Simulation summary

Within PBEsol on HSE06 geometries, Ga on As's site next to a vacancy of As in zinc-blende GaAs (F-43m) (charge 0, spin 1/2, about C1 symmetry, nucleus: Ga with 3 As at 2.47 to 2.50 Å and 1 Ga at 2.58 Å, 2.58 Å from the atom with the most spin) is found to have a net spin on the atom (in its Voronoi cell) of 0.101 electrons.
Within r2SCAN on r2SCAN+rVV10 geometries, reacted SiH3(NEt2) (split into C4H11NSi (on Mo) and 2 × H (on Mo)) on clean Mo(110) surface (surface coverage 0.89 nm⁻²) (remark: other products may be lower) is found to have a work function with the adsorbate of 3.68 eV.
H stripping from AlH3(N(CH3)3)* to AlH2(N(CH3)3)* + H* on Ir(111) precovered with 6.8 Cl per nm² (surface cell area 1.03 nm²) was studied in harmonic transition-state theory on rev-vdW-DF2 (remark: this method missed its lab check on clean surfaces' barriers; the saddle has no imaginary mode on a rigid slab; may be too fast, as any rise to the separated fragments isn't counted), where its log10 of the reaction probability per collision from the gas (300 °C, if the layer doesn't block it) equals 0.0.
the cleavage of the Zr–O bond by aqueous H2PO4⁻ in the Zr(OH)3-OZr(OH)3 cluster model of ZrO2 (3 added explicit waters, c(etchant) = 1 mol/L, via initial addition of the new group to the metal) was studied in r2SCAN-D4/SMD//B3LYP-D4 (remark: this method missed its lab check; includes the metal's uptake of water; the metal may hold too few waters; forms with a further bridge, which can be much lower, were left out), where its Gibbs energy of the reactant complex relative to the separated reactants (25 °C) equals -73.3 kJ/mol, its Gibbs energy of the first transition state relative to the separated reactants (Zr-O forms and H transfer, 25 °C) equals -68.7 kJ/mol, its Gibbs energy of the second intermediate relative to the separated reactants (with the bond whole and a new group other than water on the metal, 25 °C) equals -86.0 kJ/mol, its Gibbs energy of the third transition state relative to the separated reactants (Zr-O breaks, 25 °C) equals -68.4 kJ/mol and its Gibbs energy of the product complex relative to the separated reactants (25 °C) equals -97.0 kJ/mol.
The reaction Mg (adatom) + Al (top layer) → Mg (top layer) + Al (adatom) (incorporation of an adatom) on bare AlAs(110) surface (1.36 nm² surface cell) was studied in r2SCAN+rVV10, where its Bader charge of the Mg atom (as an adatom) equals 1.26 e and its Bader charge of the Mg atom (in the top layer) equals 1.57 e.
Within rev-vdW-DF2, atomic Ir adsorbed on Al/Ir-terminated IrAl(110) precovered with 3.9 I per nm² (surface cell area 1.02 nm²) is found to have a net Bader charge on the adsorbate of -1.03 e, a work function change on adsorption of 0.04 eV and a highest harmonic wavenumber of the adsorbate of 136 cm-1.
The reaction H(surface) + 1/2 Br2(g) → Br(surface) + 1/2 H2(g) on 4H-SiC(0001) with each top Si singly capped by H, 6.1 H per nm² of which are replaced by Br (0.98 nm² surface cell) was studied in HSE06//r2SCAN+rVV10 (remark: r2SCAN+rVV10 missed its lab check on metals; on the hexagonally stacked one of this polytype's two terraces), where its mean reaction energy (from zero up to this coverage) equals -1.00 eV.
the gas-phase reaction GaMe2(iPr) → GaMe2 + iPr was studied in a collision-limit estimate on r2SCAN-D4//PBE0-D3(BJ) (remark: not checked against measurements), where its log10 of an upper bound on the high-pressure rate constant in s⁻¹ (400 °C) equals 0.1.
the reaction Al(CH3CH(CH2)CH3)2(acac)* → Al(CH3CH(CH2)CH3)(acac)* + CH3CH(CH2)CH3* on Al-terminated NiAl(100) (acac: acetylacetonate) was studied in rev-vdW-DF2 (remark: this method missed its lab check), where its activation barrier from the adsorbed reactant equals 0.43 eV and its energy of the transition state relative to the gas-phase reactant equals -3.01 eV.
Within r2SCAN, an O atom (bonded to 2 Ga and 1 Zn; 2.90 Å from the defect) at an O vacancy holding one H (charge +1; as H on metal; the missing O was bonded to 2 Ga and 1 Zn; nearest metals Zn at 1.9 Å, Ga at 2.0 Å, Ga at 3.1 Å, Zn at 3.3 Å and Zn at 3.5 Å) in amorphous Ga-Zn oxide (Ga:Zn = 1:1) (remark: such values missed their lab check; a learned potential made the glass) is found to have a quadrupole coupling C_Q of ¹⁷O of 5.32 MHz and a field-gradient asymmetry η of 0.37.
Within HSE06 on r2SCAN geometries, an O atom (bonded to 4 Zn at 1.92 to 2.04 Å) in amorphous Ga-Zn-O with Ga:Zn = 1:2 (quenched sample no. 7, free of defects) (remark: such values missed their lab check; a learned potential made the glass) is found to have a quadrupole coupling C_Q of ¹⁷O of 3.25 MHz.
Within harmonic transition-state theory on rev-vdW-DF2, the reaction Al(C2H5)2(EtCp)* → Al(C2H5)2* + (EtCp)* on Al-terminated RuAl(100) (remark: this method missed its lab check on barriers; an adsorbate's ring lies on the surface, and has nearly left its metal; no saddle, and the path may rise further) is found to have a log10 of the forward rate constant in s⁻¹ (200 °C) of 11.8, a log10 of the forward rate constant in s⁻¹ (300 °C) of 11.9 and a log10 of the forward rate constant in s⁻¹ (400 °C) of 12.1.
An N atom (bonded to 4 Ga at 1.88 to 2.03 Å; 2.9 Å from the defect's centre; 3.2 Å into the GaN from the interface at the N face (000-1) of GaN) at interstitial H (charge +1; 5.2 Å into the GaN from the interface at the N face (000-1) of GaN) in a stack of slab of GaN with Si3N4-covered polar faces was studied in HSE06 ΔSCF (remark: atoms' shifts narrowly missed their lab check; one small model of the interface), where its core-level N 1s binding-energy shift (relative to the same atom without the defect) equals 0.70 eV.
A niobium atom occupying a beryllium lattice site (Nb_Be) in wurtzite beryllia (P63mc) was studied in DD-RSH-CAM (remark: less sure for a partly filled d or f shell; the host's gap may be too wide), where its transition level above valence band (+3/+2) equals 3.72 eV, its transition level below conduction band (+3/+2) equals 7.95 eV, its transition level above valence band (+2/+1) equals 4.91 eV, its transition level below conduction band (+2/+1) equals 6.75 eV, its transition level above valence band (+1/0) equals 7.76 eV and its transition level below conduction band (+1/0) equals 3.90 eV.
Within r2SCAN+rVV10//rev-vdW-DF2, Co(EtCp)2 adsorbed on Si-terminated CoSi2(111) precovered with 16.1 Si per nm² (surface cell area 1.49 nm²) (remark: the same calculation in rev-vdW-DF2 missed its lab check on clean surfaces) is found to have an adsorption energy (negative if bound) of -1.75 eV.
Within r2SCAN, an unsupported (111) film with a thickness of 0.49 nm, made of triniobium aluminide (Nb3Al) (Pm-3n) (7 atomic layers thick, Al-terminated top and bottom, current in the [10-1] direction at 300 K) (remark: not checked against measurements) is found to have a ballistic conductance per width (Fermi level shifted by -0.2 eV) of 4.27 G₀/nm, a ballistic conductance per width (Fermi level shifted by -0.1 eV) of 3.87 G₀/nm, a ballistic conductance per width (Fermi level shifted by +0.1 eV) of 2.04 G₀/nm and a ballistic conductance per width (Fermi level shifted by +0.2 eV) of 2.36 G₀/nm.
An O atom (bonded to 4 In; 3.06 Å from the defect) at an O vacancy (charge +2; the missing O was bonded to 3 In and 1 Ga; nearest metals Ga at 2.3 Å, In at 2.6 Å, In at 2.6 Å, In at 2.6 Å and Zn at 2.7 Å) in amorphous In-Ga-Zn oxide (In:Ga:Zn = 4:1:1) was studied in LAK on r2SCAN geometries (remark: such values missed their lab check; a learned potential made the glass), where its quadrupole coupling C_Q of ¹⁷O equals -2.43 MHz.
B on In's site next to interstitial H in zinc-blende InP (F-43m) (charge 0, spin 1/2, about C3v symmetry, nucleus: In with 4 P at 2.55 to 2.58 Å, 6.67 Å from the atom with the most spin, mean of 3 alike) was studied in r2SCAN on HSE06 geometries (remark: this charge is never the stable one; the isotropic part lacks core polarization; in a test radical the isotropic part was over 25% off the all-electron value), where its isotropic ¹¹⁵In hyperfine coupling a equals 73.9 MHz and its axial ¹¹⁵In hyperfine coupling b (A∥ = a + 2b) equals 4.28 MHz.
The etch step PF3(g) → F (on 1 Si) + PF2 (on 1 N and 1 Si) (PF3 breaking its P-F bond) on clean β-Si3N4(0001) surface (1.50 nm² surface cell) was studied in r2SCAN+rVV10 (remark: the surface is metastable, as it has a lower form; charges from the smooth valence density), where its total Bader charge of the atoms that came from the gas (with the products adsorbed) equals -0.14 e.
A Ga atom (bonded to 4 O at 1.81 to 1.90 Å) in amorphous Ga-Zn-O with Ga:Zn = 2:1 (quenched sample no. 7, free of defects) was studied in r2SCAN (remark: such values missed their lab check; a learned potential made the glass), where its quadrupole coupling C_Q of ⁷¹Ga equals 15.8 MHz and its field-gradient asymmetry η equals 0.56.
Within ωB97X-D3(BJ), the transition state of the gas-phase ligand exchange Ru(Me-amd)2(CO)2 + SiH2I2 → Ru(Me-amd)I(CO)2 + SiH2IN(C(CH3)(NCH3))(CH3) (singlet path; Me-amd: N,N'-dimethylacetamidinate) is found to have a magnitude of the imaginary frequency of 124 cm-1, a Ru-Si distance (additional bond between the two reactants) of 3.06 Å, a Ru-Si Mayer bond order (additional bond between the two reactants) of 0.15, a Ru-H distance (additional bond between the two reactants) of 2.20 Å, a Ru-H Mayer bond order (additional bond between the two reactants) of 0.13 and a total Hirshfeld charge on the first reactant's atoms of 0.42 e.
An O atom (bonded to 1 W at 1.96 Å and 2 Hf at 2.04 to 2.36 Å; 2.4 Å from the defect's centre; 2.2 Å into the monoclinic HfO2(010) from the electrode's outer plane) at interstitial O (1.3 Å outside the electrode's outer plane) in a stack of W(110)/m-HfO2(010)/W(110) MIM structure with 5.6 added oxygen atoms per nm² was studied in r2SCAN ΔSCF (remark: atoms' shifts narrowly missed their lab check; one small model of the interface; the shift's zero is unsure by a few tenths of an eV), where its core-level O 1s binding-energy shift (relative to the mean line 3 to 5.5 Å from the metal in the monoclinic HfO2(010) without the defect) equals -1.04 eV.
Within rev-vdW-DF2, Si2H6 adsorbed on Si-terminated NbSi2(10-12) precovered with 9.1 Cl per nm² (1.53 nm² cell) (remark: this method missed its lab check on clean surfaces; the surface itself rearranges; the layer rearranges into a lower form than its reference; an adsorbed state may be short-lived; it may split as it lands; the layer has a lower arrangement that the search missed; the search may have missed a lower arrangement of the layer; may include a further rebuilding of the surface) is found to have an adsorption energy (negative if bound) of -0.32 eV.
A tungsten atom occupying an aluminum lattice site (W_Al) in zinc blende aluminium antimonide (300 K, defect conc. 1E20/cm3, q = +1, 2 unpaired e⁻, relaxation-time approx., excl. free-carrier scattering) was studied in r2SCAN + T-matrix and Boltzmann transport (remark: this method missed its lab check on dopants that give free carriers; the defect's scattering is probably a little low; leaves out scattering by the defect's spin or reorientation), where its phonon frequency (below which 50% of the heat is carried) equals 1.3 THz and its phonon mean free path (below which 50% of the heat is carried) equals 150 nm.